Simulation summary

glassy silicon-carbon-nitrogen-hydrogen (17 at.% Si, 64 at.% C, 5 at.% N and 14 at.% H, density 2.744 g/cm³) by r2SCAN+rVV10 (remark: a learned potential made the glass; the glass is under strong stress; this method failed its lab check; its conductivities tend to be low) -> Allen-Feldman thermal conductivity (600 K) 1.77 W/(m K)
glassy Se0.54Si0.46 by r2SCAN+rVV10 (remark: a learned potential made the glass; this method failed its lab check; its conductivities tend to be low) -> Allen-Feldman thermal conductivity (600 K) 0.201 W/(m K)
glassy silicon aluminum oxynitride (Al/(Si+Al) = 0.07, N/(N+O) = 0.91) by r2SCAN+rVV10 (remark: a learned potential made the glass; this method failed its lab check; its conductivities tend to be low) -> Allen-Feldman thermal conductivity (100 K) 0.520 W/(m K), Allen-Feldman thermal conductivity (150 K) 0.860 W/(m K), Allen-Feldman thermal conductivity (200 K) 1.13 W/(m K), Allen-Feldman thermal conductivity (250 K) 1.33 W/(m K), Allen-Feldman thermal conductivity (400 K) 1.68 W/(m K), Allen-Feldman thermal conductivity (500 K) 1.80 W/(m K)
glassy Zn0.56Si0.24In0.12Ga0.08O1.34 by r2SCAN+rVV10 (remark: a learned potential made the glass; this method failed its lab check; its conductivities tend to be low) -> Allen-Feldman thermal conductivity (600 K) 0.746 W/(m K)
glassy Hf0.58Mg0.42O1.58 by r2SCAN+rVV10 (remark: a learned potential made the glass; this method failed its lab check; its conductivities tend to be low) -> Allen-Feldman thermal conductivity (100 K) 0.395 W/(m K), Allen-Feldman thermal conductivity (150 K) 0.566 W/(m K), Allen-Feldman thermal conductivity (200 K) 0.695 W/(m K), Allen-Feldman thermal conductivity (250 K) 0.788 W/(m K), Allen-Feldman thermal conductivity (400 K) 0.933 W/(m K), Allen-Feldman thermal conductivity (500 K) 0.977 W/(m K)
glassy Nb0.11Te0.89O2.06 by r2SCAN+rVV10 (remark: a learned potential made the glass; this method failed its lab check; its conductivities tend to be low) -> Allen-Feldman thermal conductivity (600 K) 0.610 W/(m K)
glassy La0.5Ti0.5O1.75 by r2SCAN+rVV10 (remark: a learned potential made the glass; this method failed its lab check; its conductivities tend to be low) -> Allen-Feldman thermal conductivity (100 K) 0.406 W/(m K), Allen-Feldman thermal conductivity (150 K) 0.555 W/(m K), Allen-Feldman thermal conductivity (200 K) 0.664 W/(m K), Allen-Feldman thermal conductivity (250 K) 0.742 W/(m K), Allen-Feldman thermal conductivity (400 K) 0.867 W/(m K), Allen-Feldman thermal conductivity (500 K) 0.905 W/(m K)
glassy hafnium silicon oxynitride (Si/(Hf+Si) = 0.15, N/(N+O) = 0.42) by r2SCAN+rVV10 (remark: a learned potential made the glass; this method failed its lab check; its conductivities tend to be low) -> Allen-Feldman thermal conductivity (600 K) 0.894 W/(m K)
glassy Te0.6Se0.34Ge0.06 by r2SCAN+rVV10 (remark: a learned potential made the glass; this method failed its lab check; its conductivities tend to be low) -> Allen-Feldman thermal conductivity (100 K) 0.125 W/(m K), Allen-Feldman thermal conductivity (150 K) 0.129 W/(m K), Allen-Feldman thermal conductivity (200 K) 0.130 W/(m K), Allen-Feldman thermal conductivity (250 K) 0.131 W/(m K), Allen-Feldman thermal conductivity (400 K) 0.132 W/(m K), Allen-Feldman thermal conductivity (500 K) 0.132 W/(m K)
glassy Si0.52Al0.28Ge0.2O1.86 by r2SCAN+rVV10 (remark: a learned potential made the glass; this method failed its lab check; its conductivities tend to be low) -> Allen-Feldman thermal conductivity (600 K) 0.941 W/(m K)
amorphous Hf31Ti27Zr27Y15 oxide by r2SCAN+rVV10 (remark: a learned potential made the glass; this method failed its lab check; its conductivities tend to be low) -> Allen-Feldman thermal conductivity (100 K) 0.445 W/(m K), Allen-Feldman thermal conductivity (150 K) 0.636 W/(m K), Allen-Feldman thermal conductivity (200 K) 0.777 W/(m K), Allen-Feldman thermal conductivity (250 K) 0.878 W/(m K), Allen-Feldman thermal conductivity (400 K) 1.04 W/(m K), Allen-Feldman thermal conductivity (500 K) 1.09 W/(m K)
glassy Nb0.48Hf0.3Ta0.14Ti0.08O2.31 by r2SCAN+rVV10 (remark: a learned potential made the glass; this method failed its lab check; its conductivities tend to be low) -> Allen-Feldman thermal conductivity (600 K) 0.850 W/(m K)
glassy Se0.36Te0.34Ge0.3 by r2SCAN+rVV10 (remark: a learned potential made the glass; this method failed its lab check; its conductivities tend to be low) -> Allen-Feldman thermal conductivity (600 K) 0.132 W/(m K)
glassy Al0.53Ge0.36Sr0.11O1.62 by r2SCAN+rVV10 (remark: a learned potential made the glass; this method failed its lab check; its conductivities tend to be low) -> Allen-Feldman thermal conductivity (100 K) 0.422 W/(m K), Allen-Feldman thermal conductivity (150 K) 0.592 W/(m K), Allen-Feldman thermal conductivity (200 K) 0.711 W/(m K), Allen-Feldman thermal conductivity (250 K) 0.798 W/(m K), Allen-Feldman thermal conductivity (400 K) 0.942 W/(m K), Allen-Feldman thermal conductivity (500 K) 0.989 W/(m K)
glassy C-Si (18 at.% Si, balance C, density 2.303 g/cm³) by r2SCAN+rVV10 (remark: a learned potential made the glass; this method failed its lab check; its conductivities tend to be low) -> Allen-Feldman thermal conductivity (100 K) 0.423 W/(m K), Allen-Feldman thermal conductivity (150 K) 0.696 W/(m K), Allen-Feldman thermal conductivity (200 K) 0.923 W/(m K), Allen-Feldman thermal conductivity (250 K) 1.10 W/(m K), Allen-Feldman thermal conductivity (400 K) 1.44 W/(m K), Allen-Feldman thermal conductivity (500 K) 1.56 W/(m K)
glassy Si0.35Ti0.07Te0.58Ox by r2SCAN+rVV10 (remark: a learned potential made the glass; this method failed its lab check; its conductivities tend to be low) -> Allen-Feldman thermal conductivity (100 K) 0.322 W/(m K), Allen-Feldman thermal conductivity (150 K) 0.416 W/(m K), Allen-Feldman thermal conductivity (200 K) 0.479 W/(m K), Allen-Feldman thermal conductivity (250 K) 0.524 W/(m K), Allen-Feldman thermal conductivity (400 K) 0.602 W/(m K), Allen-Feldman thermal conductivity (500 K) 0.629 W/(m K)
glassy aluminum yttrium oxynitride (Y/(Al+Y) = 0.47, N/(N+O) = 0.39) by r2SCAN+rVV10 (remark: a learned potential made the glass; this method failed its lab check; its conductivities tend to be low) -> Allen-Feldman thermal conductivity (100 K) 0.419 W/(m K), Allen-Feldman thermal conductivity (150 K) 0.604 W/(m K), Allen-Feldman thermal conductivity (200 K) 0.741 W/(m K), Allen-Feldman thermal conductivity (250 K) 0.839 W/(m K), Allen-Feldman thermal conductivity (400 K) 0.999 W/(m K), Allen-Feldman thermal conductivity (500 K) 1.05 W/(m K)
glassy C-B (40 at.% B, balance C, density 2.356 g/cm³) by r2SCAN+rVV10 (remark: a learned potential made the glass; this method failed its lab check; its conductivities tend to be low) -> Allen-Feldman thermal conductivity (100 K) 0.463 W/(m K), Allen-Feldman thermal conductivity (150 K) 0.842 W/(m K), Allen-Feldman thermal conductivity (200 K) 1.21 W/(m K), Allen-Feldman thermal conductivity (250 K) 1.52 W/(m K), Allen-Feldman thermal conductivity (400 K) 2.14 W/(m K), Allen-Feldman thermal conductivity (500 K) 2.36 W/(m K)
glassy silicon-boron-hydrogen (53 at.% Si, 34 at.% B and 13 at.% H, density 2.191 g/cm³) by r2SCAN+rVV10 (remark: a learned potential made the glass; this method failed its lab check; its conductivities tend to be low) -> Allen-Feldman thermal conductivity (100 K) 0.365 W/(m K), Allen-Feldman thermal conductivity (150 K) 0.488 W/(m K), Allen-Feldman thermal conductivity (200 K) 0.560 W/(m K), Allen-Feldman thermal conductivity (250 K) 0.603 W/(m K), Allen-Feldman thermal conductivity (400 K) 0.662 W/(m K), Allen-Feldman thermal conductivity (500 K) 0.679 W/(m K)
glassy Se0.68Ge0.2Sb0.12 by r2SCAN+rVV10 (remark: a learned potential made the glass; this method failed its lab check; its conductivities tend to be low) -> Allen-Feldman thermal conductivity (600 K) 0.142 W/(m K)
amorphous Ge38As21Se41 by r2SCAN+rVV10 (remark: a learned potential made the glass; this method failed its lab check; its conductivities tend to be low) -> Allen-Feldman thermal conductivity (600 K) 0.190 W/(m K)
glassy Se0.4Ge0.24Te0.21Sb0.15 by r2SCAN+rVV10 (remark: a learned potential made the glass; this method failed its lab check; its conductivities tend to be low) -> Allen-Feldman thermal conductivity (100 K) 0.132 W/(m K), Allen-Feldman thermal conductivity (150 K) 0.139 W/(m K), Allen-Feldman thermal conductivity (200 K) 0.141 W/(m K), Allen-Feldman thermal conductivity (250 K) 0.143 W/(m K), Allen-Feldman thermal conductivity (400 K) 0.144 W/(m K), Allen-Feldman thermal conductivity (500 K) 0.144 W/(m K)
glassy S0.58As0.37Ag0.05 by r2SCAN+rVV10 (remark: a learned potential made the glass; this method failed its lab check; its conductivities tend to be low) -> Allen-Feldman thermal conductivity (100 K) 0.166 W/(m K), Allen-Feldman thermal conductivity (150 K) 0.184 W/(m K), Allen-Feldman thermal conductivity (200 K) 0.193 W/(m K), Allen-Feldman thermal conductivity (250 K) 0.198 W/(m K), Allen-Feldman thermal conductivity (400 K) 0.204 W/(m K), Allen-Feldman thermal conductivity (500 K) 0.206 W/(m K)
glassy Si0.56Ca0.44O1.56 by r2SCAN+rVV10 (remark: a learned potential made the glass; this method failed its lab check; its conductivities tend to be low) -> Allen-Feldman thermal conductivity (100 K) 0.433 W/(m K), Allen-Feldman thermal conductivity (150 K) 0.578 W/(m K), Allen-Feldman thermal conductivity (200 K) 0.670 W/(m K), Allen-Feldman thermal conductivity (250 K) 0.732 W/(m K), Allen-Feldman thermal conductivity (400 K) 0.836 W/(m K), Allen-Feldman thermal conductivity (500 K) 0.873 W/(m K)